Calculated properties

transition-state theory on rev-vdW-DF2//r2SCAN+rVV10 (no better than guessing on published processes) predicts that the initial uptake of MoCl5 after the inhibitor (dimethylamino)trimethylsilane (100 Pa; a layer with a one-molecule gap in each cell wherever it stays) on amorphous Si3N4 with NH2 and NH site densities of 4.3 and 4.3 nm⁻², respectively, vs. amorphous SiO2 with an OH site density of 4.1 nm⁻² (at 10 Pa precursor) (remark: this method missed its lab check on sticking probabilities; first steps on ideal surfaces, not a film's selectivity; one patch of a glass that a learned potential made; the slab has a lower form; this approach missed its lab check on selectivity) has a difference in log10 uptake rate between Si3N4 and SiO2 (250 °C, first minus second) of 8.4.